Calculations on ScTaC₂ [R3̄m, No. 166] with r2SCAN yield a calculated band gap of 0.0 eV. With r2SCAN, we obtain for SrCa₃Mg₄Si₈O₂₄ [P2, No. 3] a density of 3.41 g/cm³, an energy above competing phases of 2 meV/atom and a cohesive energy of 6.20 eV/atom. With r²SCAN+rVV10, we obtain for Bi₂Sn₃Te₆ [R3̄m, No. 166] a bulk modulus of 36 GPa. With r2SCAN, we obtain for Mg₄MnB₁₀ [P6/mmm, No. 191] (remark: the magnetic order is undecided) a net magnetic moment of 0.0 μB/atom.